| Compound | Space group | Case | Method | Result |
|---|---|---|---|---|
| C12H12CdCl2N2O2 | P-1 | - | r²SCAN+rVV10 | density of states effective mass of holes 5.6 m₀; effective density of states for holes at T = 300 K 3.3e+20 cm^-3; ΔE(VB1–VB2) 0.25 eV |
| monoclinic Ba2Sr2Pd3 | C2/m | - | r2SCAN | DOS at EF 0.34 per eV per atom |
| tetragonal SrPdZnSb2 | P4/nmm | - | r2SCAN | DOS at the Fermi level (SOC included) 0.20 per eV per atom |
| orthorhombic CoNiGe | Pnma | - | r2SCAN | mean Co Bader volume 10.9 Å^3; mean Ni Bader volume 10.9 Å^3; mean Ge Bader volume 12.7 Å^3 |
| rhombohedral TlAc2PaS6 | R3 | - | r²SCAN+rVV10 | energy above the ground-state hull 79 meV/atom; E_coh per atom 5.45 eV/atom; calculated density 5.89 g/cm3; ΔEf with SOC -1.905 eV/atom |
| tetragonal Mg2ZrGa | P4/mmm | - | r2SCAN | volume-specific absorption cross-section σ_abs/V of a small sphere in H₂O (400–700 nm) 16 μm²/μm³; volume-specific absorption cross-section σ_abs/V of a small sphere in H₂O (700–1350 nm) 5.4 μm²/μm³ |
| cubic CoRhCuGe | F-43m | - | r2SCAN | number of electrons in occupied 3d states per Co atom 7.9; occupied Co 3d band centre relative to EF -2.33 eV; number of electrons in occupied 4d states per Rh atom 8.5; occupied Rh 4d band centre relative to EF -3.14 eV; number of electrons in occupied 3d states per Cu atom 9.7; occupied Cu 3d band centre relative to EF -3.08 eV |
| monoclinic V3Cl8 | C2/m | - | r²SCAN+U+rVV10 shifted to the HSE06 gap | index of refraction at 589 nm along a principal axis tilted 7° from a 1.57; refractive index along the b axis at 589 nm 1.74; n (λ = 589 nm, E nearly ⊥ ab) 1.98 |
| MgIrF6 | P312 | - | r2SCAN | shear modulus G 35.2 GPa; Young's modulus 90.6 GPa; Poisson's ratio 0.29; calculated density 5.80 g/cm3; inverse volume compressibility 70.0 GPa; elastic anisotropy index Aᵁ 0.53 |
| Ba3EuIr2O9 | C2/c | 193Ir Mössbauer spectrum | r2SCAN | Ir Mössbauer shift δ (w.r.t. Ir metal) -0.28 mm/s |
| Cs4U3Si4O17 | Cm | - | r²SCAN+U | net magnetization 0.14 μB/atom |
| PuFeAl | C2/m | - | r2SCAN | size of the spin moment per plutonium atom with spin-orbit interaction included 4.17 μ_B; size of the spin moment per iron atom with spin-orbit interaction included 2.07 μ_B; net spin magnetic moment including spin–orbit interaction 3.25 μB per formula unit |
| monoclinic Na3LaBi2S6 | C2/m | - | r2SCAN | r2SCAN gap without SOC 2.63 eV |
| Rb2AgSbCl6 | P21/c | - | r²SCAN+rVV10 | computed direct gap Eg,dir with spin-orbit coupling included 2.28 eV |
| hexagonal Zr6NiAu2 | P-62m | - | r2SCAN | imaginary dielectric function ε2 (interband only) at 3 eV 12; imaginary dielectric function ε2 (interband only) at 5 eV 7.5 |
| orthorhombic NaBa3Sm3Si6O20 | Ama2 | - | r2SCAN | m*_DOS (electrons) 0.50 m₀; effective conduction band density of states (300 K) 9e+18 cm^-3; energy distance from the lowest conduction band to the next 0.41 eV; effective mass (holes) 15 m₀; density of states effective mass of holes 11 m₀; effective density of states for holes at T = 300 K 9.1e+20 cm^-3 |